ordered Si0.5Ge0.5 (P3m1, #156) was studied in GFN1-xTB (tight binding), where its bulk modulus B_0 equals 78 GPa.
Within DFT (PBEsol), MgZn2O3 (P63mc, #186) is found to have a crystallographic density D_x of 4.738 g/cc, an average nearest-neighbor distance of 1.973 Å, an a of 3.256 Å and a c lattice constant of 15.50 Å.
Within DFT (PBE), a 2D form of Cd2PCl (remark: doubtful) is found to have an E_vac − E_CBM of 4.56 eV.
Within HSE06@PBE, KNaF2 (R-3m) (+2.25% shear strain between [11-20] and [0001]) is found to have a calculated VBM–CBM gap of 8.35 eV.